Simulation summary

AgCu₂PS₄ (I4̄2m), Cuᵢ | HSE06 hybrid DFT | (+/-) defect level above the top of the valence band: 1.98 eV | (+/-) defect level below the bottom of the conduction band: 0.56 eV